Calculated properties

* O vacancy with 2 neighboring O replaced by 2 N, near the a-Al$_{2}$O$_{3}$/a-SiO$_{2}$ interface, 0.6 Å into the amorphous Al2O3 from interface 1: HISS (remark: one site in one model; shallow levels aren't counted; involves a charge at which two N have bonded as N2 or its anion; the defect moves or rebonds away from this site; includes a wider rearrangement of the stack) stable charge with the Fermi level at the VBM of amorphous Al2O3 3 e, stable charge with the Fermi level at the CBM of amorphous Al2O3 -2 e
* amorphous-phase GeSe, reaction Ge-Se + CH3OH → Ge-OCH3 + H-Se of one molecule with one Ge-Se bond, at one 2.4 Å bond picked as typical, with the attacked Ge bonded to 2 Se and 2 Ge, and the leaving Se to 2 Ge at an angle of 96° to the bond: r2SCAN+rVV10 (remark: a learned potential made the glass; the search may have missed a lower form) calculated gap of the cell at Γ (in the product) 0.86 eV
* alpha-quartz SiO$_{2}$ in P3$_{2}$21, nearest-neighbor Zr$_{Si}$–Al$_{Si}$ pair, net spin 2 μB at charge +1 and 1 μB at charge 0, in a metastable form at charge 0: DD-r2SCAN (remark: it has rearranged away from the named sites; the same atoms are lower as another defect) mass-weighted displacement ΔQ between the charge states (+1/0) 14.05 amu^½ Å, largest displacement of an atom between the charge states (+1/0) 1.27 Å
* VN in P-6m2, dissolved Ta, rich limits set by the pure elements or spontaneous vacancies, ignoring other compounds: PBEsol on r2SCAN geometries (remark: not checked against measurements; this route is in doubt) equilibrium activation energy of diffusion as an interstitial, from its most stable site (V-rich) 12.80 eV, equilibrium activation energy of diffusion as an interstitial, from its most stable site (N-rich) 15.55 eV